First-principles data

Sr2ZnGa3 (space group Cm); PET-OMat-S (machine-learned potential); bulk modulus B 38 GPa
tetragonal ordered Hf0.5Ti0.5N (space group I41/amd, no. 141); PBEsol; bulk modulus B 283 GPa
tetragonal CaTiAu2Ge (space group I-4m2, no. 119); HISS; bulk modulus B 93 GPa
rhombohedral ordered Mg0.4Hg0.4Zn0.2Te (space group R3m, no. 160); PET-OMat-S (machine-learned potential); bulk modulus B 35 GPa
TiAgCu (space group I4mm); SevenNet-l3i5 (machine-learned potential); bulk modulus B 123 GPa
monoclinic ordered Mg0.75Zn0.25S0.75Te0.25 (space group Pm, no. 6); PBEsol; bulk modulus B 54 GPa
tetragonal IrAgSn4 (space group P4/mmm, no. 123); PET-OMat-S (machine-learned potential); bulk modulus B 63 GPa
monoclinic ordered SrBr1.75Cl0.25 (space group Pm, no. 6); PET-OMAD-S+D3(BJ) (machine-learned potential); bulk modulus B 24 GPa